According to LDA, KAl$_{2}$NbO$_{6}$ in R3 (remark: doubtful) has a hole mass (harmonic mean over directions) of 3.556 m_e.

According to vdW-DF-cx, MoTeS$_{4}$ in P2/m (remark: doubtful: it includes the strain energy of another functional's geometry) has an energy of mixing from TeS2 and MoS2 in the R-3m structure of 136.0 meV/atom.

According to PET-MAD-S 1.6 (machine-learned potential), Cd$_{4}$SSe$_{2}$Te in P2/m (remark: without LO-TO splitting) has a top optical phonon of 182 cm-1.

At the PET-OMAD-S (machine-learned potential) level, Mg$_{3}$AsCl$_{3}$ in Pm$\bar{3}$m (remark: without LO-TO splitting) shows a top optical phonon of 302 cm-1.

According to r2SCAN, Mn$_{2}$SnO$_{4}$ in Cmmm has a lowest optical phonon at the zone centre (negative if imaginary) of 23.27 cm⁻¹.

At the PBEsol level, CaRu$_{2}$S$_{2}$O$_{4}$ in C2 (remark: doubtful) shows a mean distance from O to its 2 nearest neighbours of 1.940 Å and a mean distance from S to its 2 nearest neighbours of 2.310 Å.

At the LDA level, CaCd$_{2}$ZnTe$_{4}$ in R3m shows a mean electron mass of 0.09 m_e.

According to AM05+U, AgHg2I5 in P1 has a mean electron mass of 0.37 m_e.

According to PBEsol, Pb3Ge2HgTe6 in C2/m has a shear modulus (Hill average) of 21.91 GPa, a Young's modulus (Hill average) of 57.23 GPa, a Poisson's ratio (Hill average) of 0.306, a longitudinal speed of sound in a polycrystal of 3.111 km/s, a transverse speed of sound in a polycrystal of 1.646 km/s and an elastic Debye temperature of 177.0 K.

At the HSE06 level, GeN$_{3}$Cl in P2$_{1}$/m shows a calculated smallest direct gap of 4.016 eV.

According to PET-OMat-S (machine-learned potential), Ni3Pd3In2Sn4 in Imm2 has a transverse speed of sound in a polycrystal of 2.112 km/s and an elastic Debye temperature of 263.2 K.

At the SevenNet-l3i5 (machine-learned potential) level, SnSe$_{2}$O$_{6}$ in P2$_{1}$/c (+2.4% (100) biaxial strain, out-of-plane dimension fixed) shows a lowest optical phonon at the zone centre (negative if imaginary) of 31.58 cm⁻¹.

At the HSE06 level, HfPt$_{3}$Zr$_{4}$N$_{2}$ in Fmmm (remark: without LO-TO splitting) shows a top optical phonon of 776 cm-1.

According to SevenNet-0 (machine-learned potential), Ta2CrIr in P4/mmm has an elastic constant C44 of 47.44 GPa, a Poisson's ratio (Hill average) of 0.419, a longitudinal speed of sound in a polycrystal of 4.259 km/s, a transverse speed of sound in a polycrystal of 1.586 km/s and an elastic Debye temperature of 214.7 K.

At the PBEsol level, Ti$_{2}$Ta$_{5}$W in C2 shows a mean distance from W to its 8 nearest neighbours of 2.766 Å and a mean distance from Ta to its 8 nearest neighbours of 2.815 Å.

According to TM, HgGaCl in P3m1 has a hole mass (harmonic mean over directions) of 0.565 m_e.

According to rSCAN, ZrTi$_{5}$O$_{6}$ in P$\bar{6}$2m (remark: doubtful: it includes the strain energy of another functional's geometry) has an energy of mixing from TiO and ZrO in the P-62m structure of 26.48 meV/atom.

At the LDA level, Na$_{5}$Sn$_{2}$ in R$\bar{3}$m shows a density of states within about 0.2 eV of the Fermi level of 0.232 states/eV per atom.

At the r2SCAN level, CuScO$_{2}$ in Pna2$_{1}$ shows a lowest optical phonon at the zone centre (negative if imaginary) of 67.23 cm⁻¹.

At the PBEsol level, MgZn$_{2}$O$_{3}$ in P$\bar{4}$m2 shows a lowest optical phonon at the zone centre (negative if imaginary) of 78.63 cm⁻¹, a mean lattice thermal conductivity at 300 K of 27.48 W/(m K), a lattice thermal conductivity across the c axis at 300 K of 31.59 W/(m K), a lattice thermal conductivity along the c axis at 300 K of 19.24 W/(m K) and a mean lattice thermal conductivity at 300 K with a single isotope of each element of 29.32 W/(m K).

At the r2SCAN level, LiPd$_{2}$Au$_{9}$ in P$\bar{3}$m1 shows a density of states within about 0.4 eV of the Fermi level of 0.308 states/eV per atom.

At the r2SCAN-L level, Ta$_{2}$SiP in P4mm (at the lattice parameters of W$_{2}$SiP) shows a density of states within about 0.2 eV of the Fermi level of 0.447 states/eV per atom and a mean Fermi velocity of 4.424 10⁵ m/s.

According to MACE-MPA-0 (machine-learned potential), B3 BeTe (uniaxially strained by -1.5% along [001]) has an energy relative to the unstrained cell of 1.018 meV/atom and a uniaxial stress, positive in tension of -0.921 GPa.

According to sX-LDA, Bi$_{4}$As$_{2}$S$_{3}$ in P$\bar{3}$m1 has a calculated band gap of 0.72 eV.